Q: What does HSE06 with spin–orbit coupling give for the Si₁₋ₓGeₓ (x = 0.71875)/Si₁₋ₓGeₓ (x = 0.03125) heterojunction grown on Si(001)?
A: The electron barrier from the first layer into the second is -0.253 eV, the hole barrier from the first layer into the second is 0.720 eV, the calculated first layer's gap is 0.630 eV and the calculated second layer's gap is 1.10 eV.

Task: estimate the HSE06 with spin–orbit coupling result for In0.375Ga0.625As/AlAs0.625Sb0.375 on In0.375Al0.625As(001).
Answer: electron barrier from the first layer into the second 0.745 eV, hole barrier from the first layer into the second 0.0836 eV, calculated first layer's gap 0.726 eV and calculated second layer's gap 1.55 eV